Calculated properties

formula; space group; system; method; remark; result; lab value
InBAs2; P3m1, trigonal; (11-20) surface, 3.8 Å film; PBEsol; -; computed smallest direct gap 0.895 eV; -
Cu (copper); -; (110) surface, 8.8 Å film; PBE; doubtful: it includes the strain energy of another functional's geometry; surface energy 1.50 J/m2; Cu (Fm-3m): mean surface energy = 1.725 J/m² (crystal-vapour)
GaIn2As3; P3m1, trigonal; (11-20) surface, 8.4 Å film; PBE+D3; doubtful: it includes the strain energy of another functional's geometry; surface energy 0.62 J/m2; -
α-iron; -; (001) surface, 7.2 Å film; PBEsol; -; surface energy 2.93 J/m2; Fe (Im-3m): mean surface energy = 1.95 J/m² (in ultra high vacuum or helium)
Mo2SiGe; -; (100) film, about 10 Å thick, with W for the outermost Mo; PBE; -; work function 4.36 eV; -
Cd5S2Se2Te; Imm2, orthorhombic; (100) surface, 8.6 Å film; rev-vdW-DF2; doubtful: it includes the strain energy of another functional's geometry; surface energy 0.40 J/m2; -
Ti3CN2; P-3m1, trigonal; -; SCAN; -; density of states within about 0.4 eV of the Fermi level 0.351 states/eV per atom; -
rock-salt zinc(II) oxide; Fm-3m, cubic; (001) surface, 6.4 Å film; WC; -; computed smallest direct gap 2.250 eV; bulk ZnO (wurtzite, P63mc): band gap = 3.4 eV (300 K)
ZnV2O6 (zinc metavanadate); C2, monoclinic; neutral Zn on the vanadium site, 36-atom cell; PBE; -; largest spin moment on one atom 0.735 μB; -
TaSi2 (tantalum disilicide); I4/mmm, tetragonal; (001) surface, 4.1 Å film; BLYP; doubtful: it includes the strain energy of another functional's geometry; surface energy 1.26 J/m2; -
B11 TiAg; P4/nmm; -; WC; -; "density of states within about 0.2 eV of the Fermi level 0.463 states/eV per atom; mean Fermi velocity 3.955 10⁵ m/s"; -
GaGdMg; P-62m, hexagonal; (10-10) surface, 6.3 Å film; r2SCAN; -; work function 3.13 eV; -